Simulation summary

According to r²SCAN, monoclinic PdV₂O₆ in C2/c, monoclinic has a gap slope with pressure of -61.3 meV/GPa, a theoretical gap slope with log volume of 3.09 eV, a theoretical least direct gap slope with log volume of 3.09 eV and a hydrostatic bulk modulus of 50.5 GPa.
At the r²SCAN level, monoclinic SrN in C2/m, monoclinic shows a gap slope with pressure of 26.6 meV/GPa, a theoretical gap slope with log volume of -1.08 eV, a theoretical least direct gap slope with log volume of -0.45 eV, a log moment slope with log volume of 0.07 and a hydrostatic bulk modulus of 40.7 GPa.
According to r²SCAN, cubic TiAuGa in F4̄3m, cubic has a gap slope with pressure of 8.2 meV/GPa, a theoretical gap slope with log volume of -1.08 eV, a theoretical least direct gap slope with log volume of -1.47 eV and a hydrostatic bulk modulus of 132 GPa.
According to r²SCAN, monoclinic ordered Ba₀.₅Sr₀.₅Hf₀.₅Zr₀.₅O₃ in P2₁, monoclinic has a gap slope with pressure of 20.0 meV/GPa, a theoretical gap slope with log volume of -3.21 eV, a theoretical least direct gap slope with log volume of -3.45 eV and a hydrostatic bulk modulus of 161 GPa.
At the r2SCAN+rVV10 level, orthorhombic Ba₃GeSe₄ in Pmn2₁, orthorhombic shows a gap slope with pressure of -67.5 meV/GPa, a theoretical gap slope with log volume of 2.34 eV, a theoretical least direct gap slope with log volume of 2.34 eV and a hydrostatic bulk modulus of 34.6 GPa.
According to r2SCAN+rVV10, C14H14N12O6Zn in P-1 has a gap slope with pressure of -8.9 meV/GPa, a theoretical gap slope with log volume of 0.14 eV, a theoretical least direct gap slope with log volume of 0.35 eV and a hydrostatic bulk modulus of 15.3 GPa.
According to r²SCAN, tetragonal BiPd₂F₁₁ in I4/mcm, tetragonal has a gap slope with pressure of 10.0 meV/GPa, a theoretical gap slope with log volume of -0.85 eV, a theoretical least direct gap slope with log volume of -1.36 eV and a hydrostatic bulk modulus of 85.4 GPa.
At the r2SCAN+U level, orthorhombic Sr₂CoO₄ in Cmce, orthorhombic shows a gap slope with pressure of -45.5 meV/GPa, a theoretical gap slope with log volume of 5.31 eV, a theoretical least direct gap slope with log volume of 1.04 eV, a log moment slope with log volume of 0.28 and a hydrostatic bulk modulus of 117 GPa.